Computed values

| Formula | Space group | Case | Method | Adsorption energy of CO by HSE06+D4 [eV] |
|---|---|---|---|---|
| LiCuZnGeS4 | Pc | (010) surface | the study of adsorption in HSE06+D4 (starting from r2SCAN's structures) | -0.61 |
| Ba2SrIn2O6 | I4/mmm | (001) surface, slab: large | the study of adsorption in HSE06+D4 (starting from r2SCAN's structures) | -0.83 |